{"formula": "single Co atom on freestanding pristine monolayer InSe", "case": "where it lands, in a periodic sheet of 64 atoms", "xc": "HSE06+rVV10 on r2SCAN+rVV10 geometries", "E_HOMO vs. vacuum level on the side with the atom [eV]": -5.29, "LUMO level, with the atom-side vacuum level as zero [eV]": -4.15}
{"formula": "one magnesium atom on an unsupported hexagonal BN monolayer with a 21.8° tilt boundary of five- and seven-membered rings, with N-N bonds", "case": "where it lands from above, in a periodic sheet of 96 atoms", "xc": "r2SCAN+rVV10", "remark": "the cell has a second, opposite boundary", "E_HOMO vs. vacuum level on the side with the atom [eV]": -4.82, "LUMO level, with the atom-side vacuum level as zero [eV]": -2.08}
{"formula": "single Ni atom on suspended pristine single-layer 1H-MoS2, 6% biaxial tension applied", "case": "where it lands, in a periodic sheet of 81 atoms", "xc": "HSE06+rVV10 on r2SCAN+rVV10 geometries", "E_HOMO vs. vacuum level on the side with the atom [eV]": -6.06, "LUMO level, with the atom-side vacuum level as zero [eV]": -5.17}
{"formula": "single Ag atom on freestanding monolayer 1H-MoSe2 with an O_Se substitutional defect in the upper face", "case": "where it lands from above, in a periodic sheet of 81 atoms", "xc": "r2SCAN+rVV10", "E_HOMO vs. vacuum level on the side with the atom [eV]": -4.43, "LUMO level, with the atom-side vacuum level as zero [eV]": -4.03}